* hexagonal ScNbCoAl<sub>3</sub> (No. 186): r2SCAN shear modulus 92 GPa, Young's modulus 221 GPa
* vacancy-ordered double perovskite Cs<sub>2</sub>TeCl<sub>6</sub>: r2SCAN formation energy -1.5 eV/atom
* monoclinic RbKCuVSe<sub>4</sub> (No. 5): HSE06 computed least direct gap 1.87 eV
* Na2Ba3Ca5B6N12 (P2/m), (120) surface: r2SCAN (remark: may be polar) surface energy 1.1 J/m2
* monoclinic Ag<sub>2</sub>HgSiSe<sub>3</sub>S (No. 8): r²SCAN+rVV10 net magnetic moment 0.0 μB/atom
* tetragonal PrNi<sub>2</sub>Sb<sub>2</sub> (No. 129): r2SCAN shear modulus 33 GPa, Young's modulus 91 GPa
* monoclinic MnGaO<sub>3</sub> (No. 4): HSE06 net magnetic moment 0.2 μB/atom
* orthorhombic KGa<sub>3</sub>O<sub>5</sub> (No. 33), interstitial hydrogen atom (H<sub>i</sub>): derived from HSE06, and from the study of a defect (r²SCAN, against HSE06's band edges) formation energy of H⁺ at hydrogen's donor level 1.36 eV